PW91 predicts that a sheet of VSe$_2$ (remark: doubtful) has a lowest optical phonon frequency at Γ (imaginary shown as negative) of 134.8 cm⁻¹.
MACE-MPA-0 (machine-learned potential) predicts that MnCuZnAl in P4mm (at 4 GPa) has a volume of 12.8 Å³/atom.